Computed values

Within PBEsol, an Al substitutional on Si in SiO₂ [P6₃22] (site fraction 1/12) is found to have a unit cell dimension a of 5.135 Å, a c-axis lattice parameter of 8.639 Å and a change in average atomic volume of 2.712 %. Within PET-MAD-S 1.6 (machine-learned potential), a (112̄0)-oriented HfTiCN surface [R3m] (d_slab = 9.5 Å) is found to have a surface energy γ of 3.50 J m-2. Within revPBE, neutral H at an interstitial site in calcite-type FeBO₃ [R3̄c] (40-site supercell, all Δμ = 0 relative to the elemental phases) (remark: doubtful: it includes the strain energy of another functional's geometry) is found to have a defect formation energy of 0.34 eV. Within PBE, the (010) surface of SnSi2Ge3 [Imm2] (18.2 Å film, hydrogen-capped) (remark: doubtful: it includes the strain energy of another functional's geometry) is found to have a surface energy γ relative to the bulk crystal and gas-phase H₂ of 0.244 J m-2. Within MS2, neutral Ti on the Pt site in half-Heusler SnPtTi (simulation box of 24 atoms) is found to have a net spin magnetisation per cell of 4 μ_B and a largest atomic spin magnetic moment of 1.280 μ_B. A neutral Zn vacancy defect in ordered Mg₀.₅Zn₀.₅O [R3̄m] (simulation box of 28 atoms) was studied in PW91, where its net spin magnetisation per cell equals 1.952 μ_B and its largest atomic spin magnetic moment equals 0.175 μ_B. Within PBEsol, Pt₃Cs₂Se₄ [Fmmm] is found to have an ω_max(Γ) of the simulation cell of 238.3 cm-1. Within PBE+D4, a (101̄0)-oriented LiNa₂F₃ surface [P3̄m1] (d_slab = 5.5 Å) is found to have an electron affinity (EA) of 1.78 eV.